{"compound": "methylated amorphous SiO2 (a model of SiOCH), with 2.8 Si-CH3 and 1.4 OH per nm²", "system": "MoO2Cl2 adsorbed on a full inhibitor layer of bis(dimethylamino)dimethylsilane (bound by SiMe2(NMe2)2 + H* → SiC4H12N* + C2H7N; 0.7 per nm²), 1.45 nm² cell", "method": "HSE06-D3(BJ)//r²SCAN+rVV10", "remark": "not checked against measurements; one patch of a glass that a learned potential made; the slab may have a lower form", "energy of molecular adsorption, with negative values meaning bound [eV]": -0.68}